First-principles data

Task: estimate the GGA-PBEsol result for the (10-10) surface of MgAg (R-3m) (5.2 Å film).
Answer: average nearest-neighbour interatomic distance 2.744 Å, vertical distance between the film's topmost and bottommost nuclei 4.333 Å and shortest interatomic contact 2.722 Å

Q: What does GGA-PBE give for diyttrium trichloride(010) (C2/m) (t$_{film}$ = 3.8 Å)?
A: The average nearest-neighbour interatomic distance is 2.622 Å, the vertical distance between the film's topmost and bottommost nuclei is 3.995 Å and the shortest interatomic contact is 2.592 Å.

Q: What does GGA-PBE give for half-Heusler TiPtGe(110) (F$\bar{4}$3m) (t$_{film}$ = 4.2 Å)?
A: The average nearest-neighbour interatomic distance is 2.482 Å, the vertical distance between the film's topmost and bottommost nuclei is 2.318 Å and the shortest interatomic contact is 2.418 Å.

Q: What does GGA-PBEsol give for the (010) surface of BaSrZn2O2S2 (Amm2) (7.7 Å film)?
A: The average nearest-neighbour interatomic distance is 2.184 Å, the vertical distance between the film's topmost and bottommost nuclei is 5.955 Å and the shortest interatomic contact is 1.842 Å.

Q: What does GGA-PBE give for GaAlO$_{3}$(10$\bar{1}$1) (R$\bar{3}$) (t$_{film}$ = 16.3 Å)?
A: The average nearest-neighbour interatomic distance is 1.861 Å, the vertical distance between the film's topmost and bottommost nuclei is 16.07 Å and the shortest interatomic contact is 1.758 Å.

Task: estimate the GGA-PBEsol result for the (11-20) surface of GaAlPSb (R3m) (8.2 Å film).
Answer: average nearest-neighbour interatomic distance 2.428 Å, vertical distance between the film's topmost and bottommost nuclei 7.288 Å and shortest interatomic contact 2.341 Å

Task: estimate the r²SCAN result for LaPd$_{2}$Sb$_{2}$(100) (P4/nmm) (t$_{film}$ = 4.6 Å).
Answer: average nearest-neighbour interatomic distance 2.737 Å, vertical distance between the film's topmost and bottommost nuclei 3.102 Å and shortest interatomic contact 2.686 Å

Task: estimate the GGA-PBE result for the (001) surface of Ta2NbC3 (I4/mmm) (20.2 Å film).
Answer: average nearest-neighbour interatomic distance 2.196 Å, vertical distance between the film's topmost and bottommost nuclei 18.07 Å and shortest interatomic contact 2.083 Å